DFT results

When an O vacancy near the interface of amorphous Al2O3 on β-Ga2O3(-201) (5.0 Å into the amorphous Al2O3 from interface 1, total charge 0, reaction: the O vacancy + H2 → 2 H on its cations) is calculated with HISS (remark: one path at one site in one model; not checked against measurements), the EFS − E(site⁰) − E(H2, gas) is -0.39 eV. We ran PBEsol (partly with r2SCAN force constants) + T-matrix and Boltzmann transport on a phosphorus substitutional on beryllium (P(Be)) in alpha-beryllium monoxide (N_defect = 1e20 cm^-3, charge state +3, free-carrier scattering omitted) (remark: the same calculation in r2SCAN missed its lab check on dopants that give free carriers; the defect's scattering is probably a little low; from a small supercell, whose images affect the defect strongly; the force constants are rough) and found that its mean phonon-defect scattering rate at 3 THz (force-constant perturbation only) is 0.62 ns⁻¹, its mean phonon-defect scattering rate at 4 THz (force-constant perturbation only) is 2.1 ns⁻¹, its mean phonon-defect scattering rate at 6 THz (force-constant perturbation only) is 14 ns⁻¹, its mean phonon-defect scattering rate at 8 THz (force-constant perturbation only) is 95 ns⁻¹, its mean phonon-defect scattering rate at 12 THz (force-constant perturbation only) is 190 ns⁻¹ and its mean phonon-defect scattering rate at 16 THz (force-constant perturbation only) is 210 ns⁻¹. When the reaction In(CH3)3(g) + H* → In(CH3)2* + CH4(g) (exchange with a surface group; the molecule's C atom bonds to the surface group's H atom, and the rest of the molecule stays on the surface) at a surface Ga atom on hydrogen-covered GaN(0001) (θ(H) = 3/4, in-plane cell area 1.05 nm²) is calculated with transition-state theory on rev-vdW-DF2//r2SCAN+rVV10 (remark: not checked against measurements; other bonds change too), the log10 of the rate in s⁻¹ per unoccupied site for gas-phase reactant at 1 Torr crossing the barrier at 700 °C is -4.3, the log10 of the rate in s⁻¹ per unoccupied site for gas-phase reactant at 1 Torr crossing the barrier at 900 °C is -3.5 and the log10 of the rate in s⁻¹ per unoccupied site for gas-phase reactant at 1 Torr crossing the barrier at 1100 °C is -2.9. We ran DFT (PBEsol) on Ca and Hf co-doped wurtzite AlN (8.33% and 8.33% of cation sites, respectively) ((0001) film, biaxial strain ε = +2%, one quasi-random cation arrangement in an Al40Ca4Hf4N48 cell) (remark: not checked against measurements) and found that its ε⊥(0) relative to c at fixed strain is 9.62 and its static relative permittivity εr along c at constant strain is 12.57.